Simulation summary

Mg4ZnO5 in I4/mmm
functional: rigid-ion Morse (force field)
elastic stiffness constant C44: 108.4 GPa

trigonal ordered InTe0.25Se0.375S0.375 in P3m1
functional: PET-OMat-S+D3(BJ) (machine-learned potential)
isotropic shear modulus μ (Hill approximation): 14.02 GPa
VRH-averaged elastic modulus E: 35.84 GPa
elastic stiffness constant C11: 61.11 GPa
elastic stiffness constant C12: 23.18 GPa
elastic stiffness constant C13: 13.72 GPa
elastic stiffness constant C33: 33.00 GPa

triclinic ordered Cs2Na1.5Li0.5SiO4 in P1
functional: DFT (PBEsol)
remark: doubtful
hole eff. mass (directional harmonic avg.): 5.438 m_e

monoclinic Al2InGa3Sb6 in C2
functional: DFT (PBEsol)
formation energy per atom: 0.02 eV atom⁻¹

AgO4I in I41/a, (001) surface, 5.8 Å film
functional: DFT-LDA
remark: doubtful: this method may have relaxed the cell to another structure than the given one
N(E) within ~0.2 eV of E_F: 0.304 states/eV per atom

ZnSnBr6 in R3
functional: PET-OMAD-S+D3(BJ) (machine-learned potential)
frequency of the lowest Γ-point optical mode (negative values denote imaginary frequencies): 60.57 cm-1

(111)-oriented L12 ZrIr3 surface, 9.2 Å thick
functional: DFT-LDA
specific surface energy: 3.11 J m-2

hexagonal WC in P-6m2, neutral V_C, C-rich chemical potentials, 36 atoms per supercell, biaxial ε_∥ = -3% in (0001)
functional: DFT (PBE)
defect formation energy: 2.36 eV

trigonal Si3GeSn2 in P3m1
functional: DFT (PBEsol)
length of lattice vector a: 4.136 Å
lattice parameter c: 10.12 Å

Rh5Ga2As in Pbam, neutral Rh vacancy (next to 2 As, 4 Ga and 8 Rh), 32-atom cell, from the pure elements
functional: DFT (PBE)
remark: doubtful: it includes the strain energy of another functional's geometry
defect formation energy: 0.76 eV

orthorhombic CdInGaSe4 in P222
functional: WC
formation energy per atom: -0.55 eV atom⁻¹

orthorhombic Ga3As2Sb in Imm2
functional: SevenNet-l3i5 (machine-learned potential)
V/N: 25.6 Å3/atom